Computed values

AgPdMoO5 (C2/c) / r²SCAN / states at the Fermi level 0.27 per eV per atom